First-principles data

* Ga vacancy (V_Ga) near the Al<sub>2</sub>O<sub>3</sub>/Ga-terminated GaAs(001) interface, 6.1 Å into the GaAs from interface 1, the upper cation-terminated (001) face of GaAs against Al2O3, at a site bonded to 4 As: TASK (remark: one site in one model; the defect moves or rebonds away from this site; not converged with the cell's size; the same calculation in HSE06 missed its lab check) defect transition level (+1/-2) above E<sub>V</sub> of GaAs 0.32 eV